DFT results

[HSE03] MgRh₅ intermetallic in P6̄2m, under biaxial strain of +2% in the (0001) plane: calculated VBM–CBM gap = 0.00 eV
[HSE06 hybrid DFT] Cd₃Se₂SnTe₂ in R3m: calculated VBM–CBM gap = 0.00 eV
[HSE06 hybrid DFT] ScRuNiIn intermetallic in F4̄3m: calculated VBM–CBM gap = 0.00 eV
[rVV10] Ti₂Ge (titanium germanide) in I4/mmm: calculated VBM–CBM gap = 0.00 eV
[optB88-vdW] La₂LuAlS₆ (lanthanum lutetium aluminum sulfide) in R3: calculated VBM–CBM gap = 1.99 eV
[vdW-DF2] LiZn₂AlSe₄ (lithium zinc aluminum selenide) in I4̄2m: calculated VBM–CBM gap = 1.50 eV
[mBEEF] Cs3RbCu2P2 in Pm, -1.2% biaxial strain in the (100) plane: calculated VBM–CBM gap = 1.21 eV
[DFT-LDA] ScAuAg intermetallic in I4mm, uniaxial ε_[110] = +2%, ε⊥ = 0: calculated VBM–CBM gap = 0.00 eV
[AM05] Nb₂O₅ (niobium oxide) in C2/m, uniaxially strained by -0.8% along [100]: calculated VBM–CBM gap = 2.58 eV [experimental value: unstrained Nb2O5 (phase not stated): band gap = 3.4 eV (approximate)]
[HSE06 hybrid DFT] Al₂AsS₃Sc₂ in Imm2: calculated VBM–CBM gap = 0.00 eV
[MN15] Al₂As₃Ga₂Sb in Cmm2, uniaxially strained by +1% along [010]: calculated VBM–CBM gap = 2.29 eV
[DFT-LDA] Al₂Ga₂SeTe₅ in Cm: calculated VBM–CBM gap = 0.63 eV